## an O vacancy near the interface of amorphous Al2O3 on β-Ga2O3(-201), 1.1 Å into the amorphous Al2O3 from interface 1
HSE06 results
remark: one site in one model; shallow levels aren't counted; a lower structure may be missing
stable charge with the Fermi level at the VBM of β-Ga2O3: 2 e
stable charge with the Fermi level at the CBM of β-Ga2O3: 0.00 e